Formula	System	Functional	Remark	Gibbs energy of the reactant complex relative to the separated reactants (25 °C) [kJ/mol]	Gibbs energy of the transition state relative to the separated reactants (Si-F forms, Si-O breaks and 2 H transfers, 25 °C) [kJ/mol]	Gibbs energy of the product complex relative to the separated reactants (25 °C) [kJ/mol]
Si–O bond cleavage by aqueous H$_{2}$F$_{3}$⁻ in the low-k organosilicate cluster model Si(CH$_{3}$)$_{3}$-OSiH$_{3}$	3 additional explicit water molecules, 1 M etchant, direct pathway without adduct formation	r2SCAN-D4/SMD//B3LYP-D4	this method missed its lab check	26.6	80.4	19.4